Within DFT (PBEsol), ScGa2AlO6 (R3) (-2.25% biaxial strain in the (0001) plane) is found to have a (0001) out-of-plane strain of 1.817 %.
Mg4Zn3O7 (R-3m) (ε_biax = -1.2% in the (0001) plane) was studied in DFT (r2SCAN), where its (0001) out-of-plane strain equals 0.646 %.
RuCoNiSi6 (P3m1) (+2% biaxial strain in the (0001) plane) was studied in DFT (PBEsol), where its (0001) out-of-plane strain equals -1.471 %.
Mo7CrN8 (P3m1) (ε_biax = +3.6% in the (0001) plane) was studied in DFT (PBEsol), where its (0001) out-of-plane strain equals -2.419 %.
hexagonal NiSe (P63/mmc) (ε_biax = -1% in the (0001) plane) was studied in DFT (PBEsol), where its (0001) out-of-plane strain equals 1.039 %.
Within DFT-LDA, wurtzite AlSb (P63mc) (ε_biax = +1.5% in the (0001) plane) is found to have a (0001) out-of-plane strain of -0.717 %.
Within rVV10, GeSc2Se2Te2 (R3m) (ε_biax = +2% in the (0001) plane) is found to have a (0001) out-of-plane strain of -1.460 %.
GaI3O9 (P63) (+1.2% biaxial strain in the (0001) plane) was studied in DFT (PBE), where its (0001) out-of-plane strain equals -1.431 %.
TaWS3Se (P3m1) (ε_biax = +0.5% in the (0001) plane) was studied in PBE+D3(BJ), where its (0001) out-of-plane strain equals -0.127 %.
Within DFT (PBEsol), hexagonal Lu2O3 (ε_biax = -1.5% in the (0001) plane) is found to have a (0001) out-of-plane strain of 1.695 %.
Within DFT (PBEsol), YAlO3 (R-3c) (ε_biax = +2.25% in the (0001) plane) is found to have a (0001) out-of-plane strain of -1.088 %.
GaS (P-6m2) (ε_biax = +3% in the (0001) plane) was studied in PBE+D3(BJ), where its (0001) out-of-plane strain equals -1.939 %.